Simulation summary

Within r2SCAN meta-GGA, an interfacial O vacancy in Al-doped HfO<sub>2</sub>/SiO<sub>2</sub> on Si(001) (0.2 Å into the amorphous HfO2 from interface 3, the second interface of SiO2 with HfO2, total charge 0, reaction: the O vacancy + H2 → 2 H on its cations) (remark: one path at one site in one model; may include a change elsewhere in the stack; not checked against measurements) is found to have a formation energy of the initial state from the neutral site and gas-phase H<sub>2</sub> of -0.05 eV, an energy at the top of the minimum-energy path relative to the unreacted neutral site and isolated H<sub>2</sub> of 0.29 eV and a FS energy referenced to the separated reactants, neutral site and gas-phase H<sub>2</sub> of -0.05 eV. intact Si–O bond near the amorphous Al<sub>2</sub>O<sub>3</sub>/amorphous SiO<sub>2</sub> interface (0.4 Å into the amorphous Al2O3 from interface 1, total charge 0, reaction: Si-O + H2 → Si-H + H-O) was studied in r2SCAN+rVV10 (remark: one path at one site in one model; not checked against measurements), where its formation energy of the initial state from the neutral site and gas-phase H<sub>2</sub> equals -0.05 eV and its FS energy referenced to the separated reactants, neutral site and gas-phase H<sub>2</sub> equals 0.80 eV. Within HSE06 hybrid DFT, a regular Si-O bond near the interface of SiO<sub>2</sub>-covered polar Al<sub>0.25</sub>Ga<sub>0.75</sub>N faces (1.4 Å into the amorphous SiO2 from interface 2, the N face, (000-1), of Al0.25Ga0.75N against SiO2, total charge 0, reaction: Si-O + H2 → Si-H + H-O) (remark: one path at one site in one model; the bonds that change differ from those named; the reactants have a lower arrangement; not checked against measurements) is found to have a formation energy of the initial state from the neutral site and gas-phase H<sub>2</sub> of 0.07 eV.